Computed values

| Compound | Symmetry | Theory | Remark | Electron effective mass [m₀] |
|---|---|---|---|---|
| LaAlSb2S6 | R3m | SCAN | - | 0.38 |
| Be$_4$Se$_3$O | P$\bar{4}$3m, no. 215 | LDA | - | 0.39 |
| HgBi$_2$F$_8$ | C2/m, no. 12 | r2SCAN+rVV10 | - | 1.64 |
| RbCdPBr$_3$Cl$_3$ | P1, no. 1 | HSE06 | doubtful | 1.69 |
| Na2TlPO4 | Imm2 | mTASK | - | 0.80 |
| CdPbO$_3$ | R$\bar{3}$, no. 148 | r2SCAN+rVV10 | doubtful: the gap is so narrow that the bands may be inverted | 0.12 |
| Pb$_2$AlNbO$_6$ | Fm$\bar{3}$m, no. 225 | r2SCAN | doubtful | 0.67 |
| AgGa$_2$PTe$_2$ | I$\bar{4}$m2, no. 119 | rMGGAC | doubtful | 0.15 |
| Cs$_2$SrI$_3$Cl | Immm, no. 71 | HLE17 | - | 0.42 |
| ordered Ba$_2$Sn$_{0.5}$Si$_{0.5}$O$_4$ | Pm, no. 6 | optB86b-vdW | - | 0.55 |
| LiZrRhSn | F$\bar{4}$3m, no. 216 | PBEsol | - | 2.80 |
| PbMgCd2TeSSe2 | P1 | r2SCAN+rVV10 | - | 0.31 |